Computed values

With r2SCAN+rVV10, we obtain for C24H24O2S6 (space group P-1) a C45 of 3.6 GPa, a C46 of -0.6 GPa and a C56 of 0.9 GPa.

Calculations on CaPd2Al2 (space group P4/nmm) with r²SCAN yield a mean atoms-in-molecules (AIM) basin volume for Ca of 13.9 Å3, a mean atoms-in-molecules (AIM) basin volume for Pd of 30.3 Å3 and a mean atoms-in-molecules (AIM) basin volume for Al of 9.9 Å3.